First-principles data

compound  symmetry  method  remark  static dielectric constant ε<sub>0</sub>
CuLu<sub>3</sub>O<sub>6</sub>  P-1  DFT (PBEsol)  doubtful  18.1
AlAs<sub>2</sub>Ga<sub>2</sub>P  P3m1  DFT (PBEsol)  doubtful  13.7